Calculated properties

HSE run on monoclinic hafnium oxide, Ta_{Hf}–S_{O} pair, charge 0, spin 1/2, on the O site with 3 Hf at a mean 2.08 Å, about C1 symmetry, nucleus: Hf with 7 O at 2.04 to 2.24 Å, 3.35 Å from the atom with the most spin (remark: hardly checked against measurements for such a metal; the isotropic part lacks core polarization) finished: principal ¹⁷⁷Hf hyperfine value (smallest in size) = 17.5 MHz, principal ¹⁷⁷Hf hyperfine value (middle in size) = 18.5 MHz, principal ¹⁷⁷Hf hyperfine value (largest in size) = 18.9 MHz